## HfZrGa (P4/nmm)
MACE-MPA-0 (machine-learned potential) results
formation energy: -0.38 eV/atom

## Ti2Cu4Ni2B (I4/mmm)
SevenNet-l3i5 (machine-learned potential) results
formation energy: -0.06 eV/atom

## Cd3Zn2S4Se (R3m)
r2SCAN results
formation energy: -0.84 eV/atom

## In2AlP2As (P-3m1)
PET-MAD-S 1.6 (machine-learned potential) results
formation energy: -0.18 eV/atom

## CdGeTeO6 (P312)
SevenNet-l3i5+D3(BJ) (machine-learned potential) results
formation energy: -1.35 eV/atom

## TiSnTaS6 (P3m1)
r2SCAN+rVV10 results
formation energy: -1.12 eV/atom

## SnPtSe4 (Imma)
PBEsol results
formation energy: -0.38 eV/atom

## ZrCoBi (F-43m)
RPA@r2SCAN results
formation energy: -0.49 eV/atom